First-principles data

| compound | symmetry | case | theory | remark | result |
|---|---|---|---|---|---|
| β-gallium oxide | - | Fe–Zn defect pair (Fe_{Ga}–Zn_{Ga}), charge 0, spin 2, on the Ga site with 4 O at a mean 1.84 Å and the Ga site with 6 O at a mean 2.00 Å, about C1 symmetry, nucleus: O with 2 Ga at 1.85 to 1.94 Å and 1 Fe at 1.96 Å, 1.96 Å from the atom with the most spin | HSE06 | - | ¹⁷O A-tensor eigenvalue of smallest magnitude -12.3 MHz; ¹⁷O HFC principal value Aii (second largest in magnitude) -17.2 MHz; principal component of A(¹⁷O) with the largest absolute value -24.2 MHz; core-polarisation term of the isotropic ¹⁷O HFCC 4.90 MHz |
| near-interface O vacancy in Al2SiO5/GaN(0001) | - | 3.7 Å into the amorphous Al2SiO5 from interface 2, the N face, (000-1), of GaN against Al2SiO5, at a site bonded to 1 Al + 1 Si | HSE06 | one site in one model; includes a wider rearrangement of the stack; not converged with the cell's size; a lower structure may be missing; this method missed its lab check | defect effective U parameter centered on charge state +1 -0.91 eV |
| amorphous InGaZnO4 of low density (4.75 g/cm³) | - | In atom (neighbours O at 2.10, 2.11, 2.28, 2.29 and 2.32 Å; H at 1.90 Å; nearest metal In at 3.00 Å; 1.9 Å from the defect) at an O vacancy holding one H (charge 0; as H on metal; the missing O was bonded to 2 In and 1 Zn; nearest metals In at 1.6 Å, Zn at 2.4 Å, In at 2.4 Å, Ga at 3.0 Å and In at 3.7 Å) | r²SCAN | a learned potential made the glass; it may ionize in a larger cell; this form is never the stable one in HSE06 | local s spin magnetization inside the PAW sphere 0.024 electrons; l = 1 projected spin population in the atom's PAW augmentation sphere 0.019 electrons; atomic d spin population ρd within the PAW radius 0.008 electrons |
| amorphous 10:1:1 indium-gallium-zinc oxide | - | O atom (bonded to 3 In at 2.04 to 2.15 Å), defect-free, quenched sample 7 | HSE06 on r2SCAN geometries | such values missed their lab check; a learned potential made the glass | C_Q(¹⁷O) 5.87 MHz |
| W(110), with half a layer of O in threefold hollows (2×1) | - | O atom (in ClMoO2; bonded to Mo, and to W of the surface) of reacted MoO2Cl2 (split into ClMoO2 (on W) and Cl (on W)), coverage 0.88 per nm² | PBEsol ΔSCF on r2SCAN+rVV10 geometries | not checked against measurements; other products may be lower | O 1s binding energy shift relative to O bonded to Mo in gas-phase MoO2Cl2 (work function of the adsorbate-free surface added) -2.70 eV |
| Si–N bond cleavage by F⁻ in the silicon nitride cluster model Si(OH)3-NHSiH3 in aqueous solution | - | 6 further explicit waters, etchant at 1 mol/L, associative path | ωB97M-V/SMD//B3LYP-D4 | this method missed its lab check | G(reactant complex) − G(separated reactants) at 25 °C 6.0 kJ/mol; Gibbs free energy of the first transition state (Si-F bond formation) relative to the separated reactants at 25 °C 29.6 kJ/mol; ΔG(INT1, adduct) at 25 °C relative to separated reactants 20.0 kJ/mol; G(TS2) − G(separated reactants) for H transfer at 25 °C 47.8 kJ/mol; free energy of intermediate 2 (an adduct) with respect to the isolated reactants at 25 °C 41.0 kJ/mol; relative Gibbs energy of intermediate 3 (adduct, 25 °C, separated reactants = 0) 26.4 kJ/mol |
| TaBr5 + H2O2 → Ta(OOH)Br4 + HBr (gas-phase protonolysis) | - | - | ωB97X-D3(BJ) | - | entropy of reaction at 298 K and 1 bar -14.4 J/(mol K); ΔZPE of reaction -7.4 kJ/mol |
| Pca2₁ HfO2 with 12.5% Gd on cation sites, compensated by vacancies on 3.12% of O sites | - | (111) film at 0% biaxial strain, one quasi-random Hf28Gd4O62 cell, single domain, axis 1 the long one and 3 along the polarization as counted from fluorite | r2SCAN+rVV10 | not checked against measurements | stiffness coefficient C11 337 GPa; stiffness coefficient C22 381 GPa; stiffness coefficient C33 383 GPa; stiffness coefficient C23 132 GPa; stiffness coefficient C13 114 GPa; stiffness coefficient C12 146 GPa |
| reaction in which OH⁻, accompanied by N(CH3)4⁺, splits the Si–N bond of the silicon nitride model fragment Si(NH2)2(OH)-N(SiH3)2 in an aqueous medium | - | 3 further explicit waters, etchant at 1 mol/L, its parts already together, associative path | PBE0-D3(BJ)/SMD//B3LYP-D4 | this method missed its lab check | G(reactant complex) − G(separated reactants) at 25 °C -13.7 kJ/mol; first transition-state free energy with respect to infinitely separated reactants (silicon–oxygen bond formation and hydrogen transfer, 25 °C) 50.7 kJ/mol; G(adduct intermediate) − G(separated reactants) at 25 °C 19.5 kJ/mol; free-energy change from the separated reactants to the second transition state (Si–N bond scission accompanied by hydrogen transfer) at 25 °C 51.9 kJ/mol; G(product complex) − G(separated reactants) at 25 °C -28.9 kJ/mol |
| polar orthorhombic hafnium oxide | Pca2_1, No. 29 | Sc substituting for Hf (Sc_{Hf}), charge 0, spin 1/2, about C1 symmetry, nucleus: Sc with 7 O at 2.11 to 2.31 Å, part of the defect, 2.16 Å from the atom with the most spin | DD-PBE0 on HSE06 geometries | a lower, rearranged state exists; the electron may be partly the host's own | spin-up minus spin-down electron count in the atom's Voronoi cell -0.011 electrons |
| amorphous indium zinc oxide with an atomic In:Zn ratio of 1:2 | - | O atom (bonded to 1 In and 3 Zn; 2.95 Å from the defect) at an O vacancy holding one H (charge +1; as H on metal; the missing O was bonded to 2 In and 1 Zn; nearest metals Zn at 1.8 Å, In at 2.0 Å, In at 2.3 Å, In at 3.2 Å and Zn at 3.5 Å) | r²SCAN | not checked against measurements; a learned potential made the glass; without the cell's charged background, about 0.2 eV higher per unit of positive charge; with the core hole its sign may differ | O 1s XPS binding energy shift (initial-state approximation) referenced to the mean of all O sites in the defect-free film 0.08 eV; initial-state contribution to the O 1s binding energy shift, referenced to the same atom with no defect present 0.20 eV |
| 4H-silicon carbide | - | N–O defect pair (N_{C}–O_{C}), on the hexagonal site of C and the hexagonal site of C, net spin 0 μB at charge +3 and 1 μB at charge +2 | r²SCAN | the pair isn't bound at some charges; this method missed its lab check | (3+/2+) thermodynamic transition level above the valence band edge 1.23 eV; (3+/2+) thermodynamic transition level below the conduction band edge 1.37 eV |